First-principles data

At the MACE-MPA-0 (machine-learned potential) level, TiPd2Te4Se2 (P3m1) (remark: doubtful: it includes the strain energy of another functional's geometry) shows a formation energy of -0.4 eV/atom. According to DFT (r2SCAN), CrNbN$_{2}$ (Fd-3m) (remark: doubtful: it includes the strain energy of another functional's geometry) has an energy relative to the P4/mmm order of 5.632 meV/atom.